First-principles data

1. CoPd (11-20) (P-6m2), 4.0-Å-thick slab: PBEsol surface energy γ 2.21 J m⁻²
2. MgCu8In3 (P3m1), neutral In vacancy (next to 12 Cu, 3 In and 1 Mg), 36-atom cell: PBEsol electronic density of states near the Fermi level (within about 0.4 eV) 0.330 states/eV per atom
3. FeCo₂Pt (P4/mmm), neutral Co-on-Fe antisite, supercell size: 32 atoms: r²SCAN+rVV10 electronic density of states near the Fermi level (within about 0.4 eV) 0.709 states/eV per atom, near-E_F spin polarization -66.20 %, net μ_spin per cell 56.59 Bohr magnetons, maximum local spin moment 3.172 Bohr magnetons
4. HfRhNi₂ (P4/mmm), neutral Rh vacancy, supercell size: 32 atoms: r²SCAN+rVV10 electronic density of states near the Fermi level (within about 0.4 eV) 0.535 states/eV per atom, near-E_F spin polarization -41.55 %, net μ_spin per cell 4.076 Bohr magnetons, maximum local spin moment 0.290 Bohr magnetons
5. Sn₂CdTe₃ (Fmmm): PBEsol electronic density of states near the Fermi level (within about 0.4 eV) 0.245 states/eV per atom
6. LiRuO₃ (Pnma): MACE-MPA-0 (machine-learned potential) volume 9.8 Å^3/atom
7. AuInTe2 (Pccm): HISS calculated direct band gap 1.858 eV, harmonic average of the effective mass of holes over crystal directions 0.461 mₑ
8. RuPdAs (F-43m): HSE06 ν_H 0.334, polycrystalline longitudinal sound velocity 5.515 km s⁻¹, v_t (polycrystal) 2.755 km s⁻¹, Θ_D (elastic) 368.9 K